A substitutional Al impurity neighboring Cr at an interstitial site in diamond cubic Si (spin magnetic moments of 4 and 5 μB in charge states +1 and 0, respectively) was studied in DD-r²SCAN (remark: such values missed their lab check), where its luminescence band width at 0 K for capture of an electron by the defect with charge +1 equals 0.09 eV.

Within PBE0-D3(BJ)//ωB97X-D3(BJ), the exit-channel complex of the gas-phase Ti(CH3)3I + Al(CH3)3 → Ti(CH3)4 + Al(CH3)2I ligand exchange (spin multiplicity 1) (remark: not checked against measurements) is found to have an enthalpy change from the free reactants at 298 K of -30.8 kJ mol⁻¹.

A Ge atom occupying a Si lattice site neighboring a vacancy on the C sublattice in 4H-SiC (ground-state structure at each charge state q) was studied in HSE06 (remark: not checked against measurements), where its change in defect formation energy at -1.5% volumetric strain under hydrostatic deformation, charge state 0 equals 3 meV, its change in defect formation energy at +1.5% volumetric strain under hydrostatic deformation, charge state 0 equals -12 meV, its formation enthalpy change of the defect in charge state 0 with -2% equibiaxial strain in the (001) plane equals -106 meV, its formation enthalpy change of the defect in charge state 0 with +2% equibiaxial strain in the (001) plane equals -63 meV, its change in defect formation energy at -1% strain under uniaxial stress along [100] for charge state 0, most favorable orientation equals -127 meV and its change in defect formation energy at +1% strain under uniaxial stress along [100] for charge state 0, most favorable orientation equals -61 meV.

Within PBEsol, (Sc, Mo) co-doped monoclinic HfO2 (P21/c) with 12.5% Sc and 6.25% Mo on the cation sites (cell and ions relaxed to zero stress, single Hf26Sc4Mo2O64 SQS cell) (remark: not checked against measurements) is found to have a one third of the trace of the optical dielectric tensor of 5.29.